{"formula": "product complex formed when V(N(CH3)2)4 is protonolyzed by HCOOH in the gas phase to V(N(CH3)2)3(HCOO) and HN(CH3)2", "case": "spin multiplicity 2", "xc": "ωB97X-D3(BJ)", "distance between the V and N atoms whose bond is broken in the reaction [angstrom]": 2.35, "Mayer bond index of the V-N bond that the reaction cleaves": 0.29, "distance between the H and O atoms whose bond is broken in the reaction [angstrom]": 2.27, "Mayer bond index of the H-O bond that the reaction cleaves": 0.00, "r_V–O (bond formed during the reaction) [angstrom]": 2.22, "V-O Mayer bond order (bond formed by the reaction)": 0.83}
{"formula": "gaseous V(NtBu)I3⁻", "case": "doublet, anion of: (tert-butylimido)triiodovanadium", "xc": "ωB97X-D3(BJ)", "V–N distance [angstrom]": 1.601, "V(center)–I(ligand) distance [angstrom]": 2.611, "smallest I–V–I bond angle [degrees]": 106, "maximum I–V–I valence angle [degrees]": 121, "smallest I–V–N bond angle [degrees]": 100, "largest iodine–vanadium–nitrogen bond angle [degrees]": 111}